Simulation summary

formula; system; theory; remark; molecular adsorption energy (negative if bound) [eV]
TiN (100), bare; "tricarbonyl(2,3-dimethylbutadiene)ruthenium adsorbed on a full inhibitor layer of acetic acid (bound by AcOH → C2H3O2* + ½ H2; 5.6 per nm²), less one molecule per cell,, supercell area of 1.78 nm²"; r2SCAN+rVV10; not checked against measurements; -1.25